TaNb₃Pt in Cm / r2SCAN meta-GGA / DOS within ~0.4 eV of EF: 0.792 states/eV per atom / Γ-point frequency of the computational cell's topmost phonon branch: 246.9 cm⁻¹ / mixing enthalpy with respect to I4/m Ta₄Pt and I4/m Nb₄Pt: -0.268 meV per atom
Hf6ZrTiPd4 in I4mm / vdW-DF-cx / DOS within ~0.4 eV of EF: 0.705 states/eV per atom
Zr4Ti4Si3Ge in I4mm / r²SCAN+D3(BJ) / DOS within ~0.4 eV of EF: 0.765 states/eV per atom / mixing enthalpy with respect to P4/nmm ZrTiSi and P4/nmm ZrTiGe: -0.021 meV per atom
In₃BN₄ in P4̄3m / DFT (PBEsol) / DOS within ~0.4 eV of EF: 0.091 states/eV per atom / G_VRH: 79.80 GPa / aggregate Young's modulus Y (VRH): 207.4 GPa / Γ-point frequency of the computational cell's topmost phonon branch: 684.7 cm⁻¹ / mixing enthalpy with respect to F4̄3m BN and F4̄3m InN: 298.7 meV per atom / Poisson's ratio from the Hill-averaged bulk and shear moduli: 0.300
ZrTiPd in Cmcm / LAK / DOS within ~0.4 eV of EF: 0.682 states/eV per atom
Ba₂PbGe in C2 / r2SCAN meta-GGA / DOS within ~0.4 eV of EF: 0.398 states/eV per atom / Γ-point frequency of the computational cell's topmost phonon branch: 143.1 cm⁻¹
CdInPd₃Si in R3m / AM05 / DOS within ~0.4 eV of EF: 0.416 states/eV per atom
FeRu₂In in R3̄m / optB88-vdW / DOS within ~0.4 eV of EF: 0.914 states/eV per atom / largest atomic spin magnetic moment: 2.791 Bohr magnetons
LaMnSi₃ in Fmm2 / r²SCAN+rVV10 / DOS within ~0.4 eV of EF: 0.635 states/eV per atom
Ir4Mg3In5 in P-43m / DFT-LDA / DOS within ~0.4 eV of EF: 0.389 states/eV per atom
FePt₂Ni in Cmmm / r²SCAN+rVV10 / DOS within ~0.4 eV of EF: 0.632 states/eV per atom / spin polarization around the Fermi energy: -55.60 % / largest atomic spin magnetic moment: 3.491 Bohr magnetons
ZrZn₅ in P2/m / DFT (PBEsol) / DOS within ~0.4 eV of EF: 0.387 states/eV per atom
PbNi₂Sn₂O₇ in I4/mmm / DFT-LDA (remark: not the ground state) / DOS within ~0.4 eV of EF: 0.323 states/eV per atom / spin polarization around the Fermi energy: -31.52 % / largest atomic spin magnetic moment: 1.385 Bohr magnetons
ScTiZr₆Cu₄ in I4mm, under biaxial strain of -1.2% in the (001) plane / HSE06 hybrid DFT / DOS within ~0.4 eV of EF: 0.451 states/eV per atom / total energy per atom referenced to zero strain: 2.580 meV per atom / average in-plane stress (tensile positive): -1.836 GPa
SnSiGe2 in Pm / DFT-LDA / DOS within ~0.4 eV of EF: 0.076 states/eV per atom
KF2 in I4/mmm / PBEsol+D3 (remark: doubtful: the average over energy may be far from the value at the Fermi level itself, and can even change the other way) / DOS within ~0.4 eV of EF: 0.902 states/eV per atom
Ta₅Ni in P1̄ / DFT (PBEsol) / DOS within ~0.4 eV of EF: 0.892 states/eV per atom / Γ-point frequency of the computational cell's topmost phonon branch: 192.1 cm⁻¹
Cu₄Al₃GaGe₄ in I4mm / AM05 / DOS within ~0.4 eV of EF: 0.310 states/eV per atom
TaPt4 in I4/m / MS0 / DOS within ~0.4 eV of EF: 0.972 states/eV per atom
Zr₂VTa in R3̄m / HSE06 hybrid DFT (remark: not the ground state) / DOS within ~0.4 eV of EF: 0.649 states/eV per atom / spin polarization around the Fermi energy: -50.06 % / largest atomic spin magnetic moment: 2.654 Bohr magnetons
ZrTi₃Te₈ in R3̄m, uniaxial [11̄00] strain of -1.5%, laterally clamped / HSE06+D3(BJ) / DOS within ~0.4 eV of EF: 0.249 states/eV per atom
Ni₃Sn in I4/mmm / TM / DOS within ~0.4 eV of EF: 0.938 states/eV per atom
PtAu₂Hg in Cmm2 / DFT (PBEsol) / DOS within ~0.4 eV of EF: 0.329 states/eV per atom / Γ-point frequency of the computational cell's topmost phonon branch: 155.5 cm⁻¹
GeSi11C2 in R3m, -2.4% uniaxial strain along [0001], other dimensions held / OFR2 / DOS within ~0.4 eV of EF: 0.089 states/eV per atom
MgNi₂AsP in Fmm2 / DFT (PBEsol) / DOS within ~0.4 eV of EF: 0.446 states/eV per atom / Γ-point frequency of the computational cell's topmost phonon branch: 398.6 cm⁻¹
Zr4Co4ZnAg in C2/m / HISS / DOS within ~0.4 eV of EF: 0.459 states/eV per atom
WGe5C6 in C222 / AM05 / DOS within ~0.4 eV of EF: 0.323 states/eV per atom
ReMo₂S₃Se₂Te in Cm / DFT-LDA / DOS within ~0.4 eV of EF: 0.456 states/eV per atom
V₂AlZn₂ in P1 / HISS / DOS within ~0.4 eV of EF: 0.262 states/eV per atom
Y₂Ir₃Ga in R3̄m / r2SCAN meta-GGA / DOS within ~0.4 eV of EF: 0.586 states/eV per atom
NbTiGe in I4/mmm / r2SCAN meta-GGA / DOS within ~0.4 eV of EF: 0.614 states/eV per atom
In₂Ga₂PSbN₂ in Pm / r²SCAN+SOC / DOS within ~0.4 eV of EF: 0.099 states/eV per atom